DFT results

B1 OZn; a search for hops corrected in HSE06 (with a learned potential, which alone relaxed some or all structures); hydrogen interstitial migration energy along the most favorable pathway (HSE06) 0.338 eV
Cd2TeSe [P-4m2], (110) surface; r²SCAN; E_surf 0.37 J m-2
orthorhombic MnPRu [Pnma]; r²SCAN; shear modulus 93 GPa; Young's modulus E 238 GPa
monoclinic AsBePSi [Cc]; r2SCAN, harmonic; lowest zone-center optical phonon frequency from r2SCAN (imaginary modes shown as negative) 147 cm⁻¹; frequency of the top phonon branch at Γ at the r2SCAN level, ignoring LO-TO splitting 582 cm⁻¹; minimum r2SCAN phonon frequency at cell-doubling zone-boundary points (negative if imaginary) 106 cm⁻¹; wavenumber of the largest imaginary mode at the r²SCAN level (written as negative, 0 if absent) 0 cm⁻¹; maximum phonon frequency (r2SCAN) 596 cm⁻¹; average phonon frequency ⟨ω⟩ calculated with r2SCAN 342 cm⁻¹
monoclinic Ni3SiY3 [C2/m]; r²SCAN; formation energy per atom -0.54 eV atom⁻¹
orthorhombic CuGeZr [Pnma], (210) face; RPBE; H adsorption energy (RPBE) -0.43 eV; S adsorption energy (RPBE) -2.08 eV; ΔE_H* − ΔE_S* (RPBE) 1.66 eV
Sc16AlGe15O56 [R-3m]; r²SCAN (remark: the magnetic order is undecided); net magnetic moment μ 0.01 μB per atom
SbAsSe3 [P21/c]; HSE; theoretical electronic band gap 1.76 eV
orthorhombic Ru3Ta5 [Cmmm]; r²SCAN; formation energy per atom -0.36 eV atom⁻¹
rhombohedral GaGeTe [R-3m]; r2SCAN+D4; volume per atom 28.2 Å³ per atom
tetragonal Sb2Zn3 [P42/nmc]; r2SCAN+rVV10; formation energy per atom 0.00 eV atom⁻¹ [experiment: Sb2Zn3 (phase not stated): formation enthalpy = -30.5 kJ/mol (298 K)]
hexagonal Se36SnW17 [P-6m2]; r2SCAN+rVV10; shear modulus 35 GPa; Young's modulus E 86 GPa
orthorhombic Cu5GePt2 [Pbam]; r²SCAN; r²SCAN adsorption energy of OH -0.27 eV; Cl adsorption energy (r2SCAN) -1.22 eV; E_ads(Cl) − E_ads(OH) (r²SCAN) -0.946 eV
cubic Al5CuSe8 [F-43m]; r²SCAN; volume per atom 20.9 Å³ per atom
monoclinic AgCuGeSe3 [Cc]; HSE; theoretical electronic band gap 0.57 eV
orthorhombic NbSbZr [Pnma], (112) face; r²SCAN; work function 3.94 eV
orthorhombic Ga2GeNa2S6 [Fdd2]; DD-r2SCANH with spin-orbit coupling; lowest direct band-to-band transition energy minus band gap in DD-r2SCANH 0.00 eV
cubic O12Sr3Ta4 [Im-3m], (100) face; r²SCAN; E_surf 1.25 J m-2
Ba2Ga3Sn [Fmmm]; r²SCAN; K0 42 GPa
RuH [Fm-3m], (100) surface; r²SCAN; E_surf 1.85 J m-2
trigonal CsCu3S2 [P-3m1], (0001) face; r²SCAN; ionization potential 2.71 eV
orthorhombic CuLiMnO4 [Imma]; r²SCAN; formation energy per atom -1.64 eV atom⁻¹
hexagonal Pd3Sr2 [P63/mmc]; r²SCAN; shear modulus 18 GPa; Young's modulus E 50 GPa
triclinic In16S48Sc15Zr [P1]; r2SCAN+rVV10; formation energy per atom -1.42 eV atom⁻¹